Simulation summary

We ran WC on a (010)-oriented film of Hg₄BeTe₅ (about 9 Å thick (on the ordered crystal's own axes), with Se for the outermost Te) and found that its EA is 4.50 eV.

We ran r2SCAN+SOC on a (010)-oriented surface of SnAu₂BaS₄ (I222) (11.5 Å film) and found that its EA is 4.30 eV.

We ran DFT-PBEsol on a (110)-oriented film of PdBaS₂ (about 11 Å thick, with Pb for the outermost Ba) and found that its EA is 4.15 eV.

When the (11-20) surface of BaGaGeH (P3m1) (10.8 Å film) is calculated with r2SCAN+D3(BJ), the EA is 2.96 eV.